N at the Σ11 (113) symmetric tilt boundary about [1-10] in fcc Cu, solute coverage of 1.18 nm⁻²
functional: PBEsol
remark: the same calculation in r2SCAN missed its lab check
minimum segregation energy over all sites, relative to the most stable bulk Cu site (negative if bound): -0.63 eV